Calculated properties

[PBE+D3(BJ)] LiAlCl4 (lithium aluminum chloride) (P-4m2): formation energy = -1.45 eV atom⁻¹
[DFT-LDA] VSn2S3Se3 (P3m1) (remark: doubtful: it includes the strain energy of another functional's geometry): formation energy = -0.49 eV atom⁻¹
[PET-MAD-S 1.6 (machine-learned potential)] rock-salt lanthanum phosphide (Fm-3m): formation energy = -1.82 eV atom⁻¹ [observed: formation enthalpy -72.2 kcal/mol, or -1.57 eV/atom (NaCl type)]
[r²SCAN] BaCa2PbSe (P4/mmm) (remark: doubtful: it includes the strain energy of another functional's geometry): formation energy = -1.07 eV atom⁻¹
[r²SCAN] Ti2Ta2NbIr5 (P4/mmm) (remark: doubtful: it includes the strain energy of another functional's geometry): formation energy = -0.75 eV atom⁻¹
[r²SCAN+D3(BJ)] Y3Ti3Al2C2 (P4mm): formation energy = -0.42 eV atom⁻¹
[MACE-MPA-0 (machine-learned potential)] Ta5TiC6 (Cmmm): formation energy = -0.72 eV atom⁻¹
[GGA-PBE] Y3Fe4Sn4 (Immm): formation energy = -0.30 eV atom⁻¹
[GGA-PBE] CdSn2Se2Te (Imm2) (remark: doubtful: it includes the strain energy of another functional's geometry): formation energy = -0.40 eV atom⁻¹
[GGA-PBE] SnSiO4 (C2) (remark: doubtful): formation energy = -1.98 eV atom⁻¹
[r²SCAN] NaSn2 (I4/mmm): formation energy = -0.08 eV atom⁻¹ [observed: NaSn2 (phase not stated): formation enthalpy -20 kcal/mol, or -0.289 eV/atom (298 K)]
[SevenNet-0 (machine-learned potential)] Sr2RuSnO6 (P4/mbm): formation energy = -2.02 eV atom⁻¹
[DFT-LDA] CsCuO2 (Cmcm): formation energy = -1.26 eV atom⁻¹
[optB88-vdW] cubic germanium monosulfide (Fm-3m): formation energy = -0.43 eV atom⁻¹ [observed: GeS (orthorhombic, Pnma): formation enthalpy -69 kJ/mol]
[GGA-PBEsol] TiSiO4 (titanium orthosilicate) (Cmmm): formation energy = -2.90 eV atom⁻¹
[PBE+U] MnSbO4 (C2221): formation energy = -1.90 eV atom⁻¹